HgCsBrI2 (P21/m, no. 11), (010) face, 10.1 Å thick film / r2SCAN meta-GGA / electron affinity: 3.74 eV
IrF3 (R-3c), (11-20) surface, 7.4 Å film / r2SCAN meta-GGA / electron affinity: 6.50 eV
MgZrN2, (001) film, about 11 Å thick ({11-20} on the underlying hexagonal axes) / HSEsol / electron affinity: 1.69 eV
ordered InP0.5Sb0.5, thin film exposing the (110) face, ≈9 Å thick, P → As substitution at the outermost P sites / DFT (PBEsol) / electron affinity: 3.86 eV
PtBaTeO6 (P312, no. 149), (11-20) face, 10.5 Å thick film / r2SCAN+rVV10 (remark: doubtful: the cells may differ in a second way, such as a distortion that only some of them made, so their differences needn't come from the stated change) / electron affinity: 4.62 eV
KCl2 (C2/m), (010) surface, 4.3 Å film / r2SCAN meta-GGA / electron affinity: 3.61 eV
HgIn6Te4 (P-1, no. 2), (110) face, 4.0 Å thick film / DFT (PBEsol) / electron affinity: 4.21 eV
AlPSiS, neutral Si-on-Al antisite in a sheet, 48-atom cell / HSE12s (remark: doubtful) / electron affinity: 4.29 eV
ZnAlSbTe (R3m), (11-20) surface, 6.5 Å film / HSE12 / electron affinity: 4.25 eV
zinc metagermanate (Pnma, no. 62), (001) face, 5.0 Å thick film / DFT (PBEsol) / electron affinity: 5.14 eV
CaRb2Br4 (C2/m, no. 12), (001) face, 8.1 Å thick film / r2SCAN meta-GGA / electron affinity: 1.05 eV
Tl3Cs2Cl5 (C2/m, no. 12), (100) face, 20.0 Å thick film / OFR2 / electron affinity: 2.15 eV